Simulation summary

When YCuO2 (phase not stated) is measured, the optical gap is 3.5 eV. When delafossite YCuO2 in R-3m is calculated with HSE06, the calculated band gap Eg is 3.9 eV.
We ran HSE06 fit to orders, Monte Carlo on AlFe2AgTe4 in #121 (remark: classical, and 279 K with the quantum factor) and found that its Néel temperature TN from a fit to HSE06 energies of magnetic orderings is 186 K.